When Li6Co2OF11 (P1) is calculated with r2SCAN+U, the calculated minimum direct band gap is 1.73 eV. When LiLa2RuO6 (P21/c) is calculated with r2SCAN shifted to the HSE06 gap, the 589 nm refractive index for polarization 7° off the c-axis is 2.41, the index of refraction at 42° to the a-axis for a wavelength of 589 nm is 2.44 and the real part of the refractive index at 589 nm with the electric field 32° off the b axis is 2.48. When RbLi6SbO6 (R-3m) is calculated with HSE, the calculated band gap Eg is 5.2 eV. When Cs2KAs (P63/mmc) is calculated with r2SCAN+rVV10, the n-type DOS effective mass is 0.21 m_0, the effective density of states in the conduction band at 300 K is 2.4e+18 per cm³, the gap to the next-higher conduction band is 1.50 eV, the hole mass is 2.1 m_0, the density-of-states mass md* for holes is 4.1 m_0 and the valence band effective density of states Nv at 300 K is 2.1e+20 per cm³. When MoPt6Zn (P4/mmm) is calculated with r²SCAN, the calculated band gap in the presence of spin-orbit coupling is 0.00 eV. When Ga4Te3 (Pnnm) is calculated with r2SCAN+rVV10, the average net Bader charge per Ga atom is 0.44 e and the average net Bader charge per Te atom is -0.58 e. We ran HSE on Rb3Pm2SmO6 (C2/m) (remark: 4f levels left out) and found that its calculated minimum direct band gap is 4.97 eV. When CsPrP4O12 (P21) is calculated with r²SCAN, the energy separation between the two highest valence bands is 0.00 eV. In the lab, HfTiO4 (orthorhombic, Pbcn) shows an optical gap of 3.42 eV (nanostructure, nanocrystalline sputtered film, allowed indirect transition, optical transmission). When hafnium titanate (I41md) is calculated with GW (G0W0@r2SCAN), the calculated minimum direct band gap is 4.33 eV, the quasiparticle residue at the top of the valence band is 0.74, the renormalisation factor Z at the conduction-band minimum is 0.74, the calculated band gap in the presence of spin-orbit coupling is 4.14 eV and the calculated lowest direct energy gap with spin–orbit effects is 4.32 eV. We ran r2SCAN+rVV10 on tin-119 Mössbauer spectra of Na2Hf2SnSe6 (C2/m) and found that its Sn Mössbauer isomer shift with respect to CaSnO3 or SnO2 is 3.82 mm/s, its Sn quadrupole splitting is 0.24 mm/s, its EFG tensor eigenvalue Vzz for Sn is -2.91 ×10²¹ V/m² and its EFG asymmetry (Sn) is 0.23. When CuScS2 (Pnma) is calculated with r²SCAN, the EFG tensor eigenvalue Vzz for Cu is -3.10 ×10²¹ V/m², the EFG asymmetry (Cu) is 0.30, the size of the Cu NMR quadrupolar coupling CQ is 16.5 MHz, the position of the highest-frequency peak in the copper NQR spectrum is 8.38 MHz, the EFG tensor eigenvalue Vzz for Sc is 0.35 ×10²¹ V/m² and the EFG asymmetry (Sc) is 0.51. When Zr3Ru2Ga4 (C2/m) is calculated with r²SCAN (remark: metallic, and in good metals electrons carry most of the heat), the Pugh's ratio B/G is 2.53, the compressional wave velocity is 5.07 km/s, the transverse sound velocity is 2.58 km/s, the average speed of sound is 2.89 km/s, the Debye temperature θD is 332 K and the amorphous limit of the lattice thermal conductivity is 0.84 W/(m K).